Computed values

When a Zn atom (bonded to 5 O; 2.76 Å from the defect) at interstitial H (charge -1; as a hydroxyl; nearest metals In at 2.5 Å, Zn at 2.6 Å, In at 2.7 Å, In at 2.7 Å and Zn at 2.8 Å) in amorphous In-Ga-Zn oxide (In:Ga:Zn = 1:2:1) is calculated with HSE06 on r2SCAN geometries (remark: such values missed their lab check; a learned potential made the glass; it may ionize in a larger cell; metals trap two of the electrons, and in HSE06 such forms are almost never as stable as charge +1; includes a lasting rearrangement of the glass), the ⁶⁷Zn C_Q is 27.7 MHz.
We ran r2SCAN on r2SCAN+rVV10 geometries on a Br atom (bonded to Si) of intact adsorbed SiBr4 on O-precovered Ru(0001) (0.25 ML, hcp sites, 2×2) (adsorbed at an areal density of 0.99/nm²) (remark: at best metastable, as a reacted form is lower) and found that its Bader charge on Br in the ground state is -0.60 e, its net Bader charge of the core-ionized bromine atom, core-hole charge included is -0.02 e and its Bader electrons gained by the adsorbate upon core-hole creation (overestimates the charge transfer) is 0.85.
When a metal with a share of the trapped electrons at an O vacancy holding one H (charge -1; with two electrons trapped on metals) in amorphous-phase Ga2O3 is calculated with HSE06 on r2SCAN geometries (remark: such values missed their lab check; a learned potential made the glass; some sites aren't minima in HSE06; some sites include a lasting rearrangement of the glass), the gallium-71 quadrupolar coupling magnitude C_Q averaged across 52 sites where the atom is gallium is 26.5 MHz, the magnitude of the weakest ⁷¹Ga NMR quadrupolar coupling C_Q among 52 such Ga sites is 11.8 MHz, the max abs(C_Q) of ⁷¹Ga for 52 sites with Ga as that atom is 41.5 MHz, the ⁷¹Ga NMR C_Q magnitude spread (1σ, 52 sites where that atom is Ga) is 6.5 MHz, the average absolute C_Q of ⁷¹Ga, 3 sites with 2 O and 1 H neighbours is 25.5 MHz and the ⁷¹Ga mean absolute C_Q over 37 sites bonded to 3 O is 26.8 MHz.
When an O atom (neighbours Ga at 1.89 Å (which has 4 O), In at 2.16 Å (4 O), In at 2.19 Å (5 O), In at 2.44 Å (5 O); 2.53 Å from the defect) at an O vacancy holding one H (charge +1; as H on metal; the missing O was bonded to 3 In; nearest metals In at 2.1 Å, In at 2.2 Å, In at 2.6 Å, Ga at 2.7 Å and Ga at 3.2 Å) in non-crystalline In–Ga–Zn oxide with [In]:[Ga]:[Zn] = 2:1:3 is calculated with LAK on r2SCAN geometries (remark: such values missed their lab check; a learned potential made the glass), the ¹⁷O C_Q is 2.97 MHz and the EFG tensor asymmetry is 0.62.